First-principles data

With DFT-PBE, we obtain for CsTlI2 (P4/mmm) a volume of 44.7 Å³/atom.